{"compound": "gaseous ZnMe(StBu)", "system": "name: (tert-butanethiolato)(methyl)zinc", "method": "G0W0@ωB97X-D3(BJ)//ωB97X-D3(BJ)", "remark": "not checked against measurements", "ionisation energy of occupied level 14, counted from the highest, degenerate levels grouped [eV]": 17.9, "ionisation energy of occupied level 15, counted from the highest, degenerate levels grouped [eV]": 21.5, "ionisation energy of occupied level 16, counted from the highest, degenerate levels grouped [eV]": 21.5, "ionisation energy of occupied level 17, counted from the highest, degenerate levels grouped [eV]": 22.5, "ionisation energy of occupied level 18, counted from the highest, degenerate levels grouped [eV]": 25.8}
{"compound": "gaseous InH2(NEtMe)", "system": "name: (ethylmethylamido)dihydridoindium", "method": "G0W0@ωB97X-D3(BJ)//ωB97X-D3(BJ)", "remark": "not checked against measurements", "ionisation energy of occupied level 14, counted from the highest, degenerate levels grouped [eV]": 23.8, "ionisation energy of occupied level 15, counted from the highest, degenerate levels grouped [eV]": 24.2, "ionisation energy of occupied level 16, counted from the highest, degenerate levels grouped [eV]": 24.3, "ionisation energy of occupied level 17, counted from the highest, degenerate levels grouped [eV]": 27.2}
{"compound": "gaseous SnCl3(OtBu)", "system": "name: (tert-butoxo)trichlorotin", "method": "G0W0@ωB97X-D3(BJ)//ωB97X-D3(BJ)", "remark": "not checked against measurements", "ionisation energy of occupied level 14, counted from the highest, degenerate levels grouped [eV]": 17.1, "ionisation energy of occupied level 15, counted from the highest, degenerate levels grouped [eV]": 19.1, "ionisation energy of occupied level 16, counted from the highest, degenerate levels grouped [eV]": 22.9, "ionisation energy of occupied level 17, counted from the highest, degenerate levels grouped [eV]": 25.1, "ionisation energy of occupied level 18, counted from the highest, degenerate levels grouped [eV]": 25.3, "ionisation energy of occupied level 19, counted from the highest, degenerate levels grouped [eV]": 25.8}
{"compound": "gaseous MgCp(NEt2)", "system": "name: (cyclopentadienyl)(diethylamido)magnesium", "method": "G0W0@ωB97X-D3(BJ)//ωB97X-D3(BJ)", "remark": "not checked against measurements", "ionisation energy of occupied level 14, counted from the highest, degenerate levels grouped [eV]": 15.6, "ionisation energy of occupied level 15, counted from the highest, degenerate levels grouped [eV]": 17.5, "ionisation energy of occupied level 16, counted from the highest, degenerate levels grouped [eV]": 18.0, "ionisation energy of occupied level 17, counted from the highest, degenerate levels grouped [eV]": 18.7, "ionisation energy of occupied level 18, counted from the highest, degenerate levels grouped [eV]": 19.8, "ionisation energy of occupied level 19, counted from the highest, degenerate levels grouped [eV]": 22.5}
{"compound": "gaseous Te(iPr)Cl", "system": "name: chloro(isopropyl)tellurium", "method": "G0W0@ωB97X-D3(BJ)//ωB97X-D3(BJ)", "remark": "not checked against measurements", "ionisation energy of occupied level 14, counted from the highest, degenerate levels grouped [eV]": 25.4}
{"compound": "gaseous GaF3(SMe2)", "system": "name: (dimethyl sulfide)trifluorogallium", "method": "G0W0@ωB97X-D3(BJ)//ωB97X-D3(BJ)", "remark": "not checked against measurements", "ionisation energy of occupied level 14, counted from the highest, degenerate levels grouped [eV]": 21.3, "ionisation energy of occupied level 15, counted from the highest, degenerate levels grouped [eV]": 24.3, "ionisation energy of occupied level 16, counted from the highest, degenerate levels grouped [eV]": 26.9, "ionisation energy of occupied level 17, counted from the highest, degenerate levels grouped [eV]": 27.0, "ionisation energy of occupied level 18, counted from the highest, degenerate levels grouped [eV]": 35.2}